Simulation summary

At the DFT-r2SCAN level, Cu2NbAl in P4/mmm shows a shear modulus G of 60.4 GPa, a Young modulus of 161 GPa, a Poisson's ratio of 0.33, a mass per unit volume of 7.43 g/cm³, a bulk modulus B of 160 GPa and a universal anisotropy index (5G_V/GR + KV/KR − 6) of 3.1.

At the DFT-r2SCAN level, IrAu2Zn6 in #12 shows a shear modulus G of 45.0 GPa, a Young modulus of 122 GPa, a Poisson's ratio of 0.36, a mass per unit volume of 12.4 g/cm³, a bulk modulus B of 143 GPa and a universal anisotropy index (5G_V/GR + KV/KR − 6) of 2.4.

According to r²SCAN+rVV10, BiTeSe4 in #10 has a shear modulus G of 11.2 GPa, a Young modulus of 30.5 GPa, a Poisson's ratio of 0.36, a mass per unit volume of 6.53 g/cm³, a bulk modulus B of 33.6 GPa and a universal anisotropy index (5G_V/GR + KV/KR − 6) of 3.4.

According to DFT-r2SCAN, IrPt3 in #166 has a shear modulus G of 89.2 GPa, a Young modulus of 243 GPa, a Poisson's ratio of 0.36, a mass per unit volume of 21.5 g/cm³, a bulk modulus B of 296 GPa and a universal anisotropy index (5G_V/GR + KV/KR − 6) of 0.37.